Computed values

| Formula | Symmetry | Method | Remark | E_mix (ref. BaSr3Zr2Ti2O12 and BaCa3Zr2Ti2O12, both R3m) [meV per atom] |
|---|---|---|---|---|
| Ti2Zr2Ca2SrBaO12 | R3m, No. 160 | r2SCAN meta-GGA | doubtful: the cell and its end members may not have kept one structure | 2.952 |